First-principles data

PtCu<sub>3</sub>Be<sub>4</sub> [I4/mmm] | r²SCAN | ratio of the second-greatest to the greatest of the three principal plasma energies: 1 | share of sunlight that a flat surface absorbs: 16 % | transmittance of daylight through a film 10 nm thick: 47 % | plasmonic quality −ε1/ε2 at 800 nm: 3.39 | reflectance at 800 nm: 91 % | contrast of the reflectance between polarisations at 800 nm: 0 points
Mg6SiO8 [Fm-3m] | r²SCAN | formation energy: -2.98 eV per atom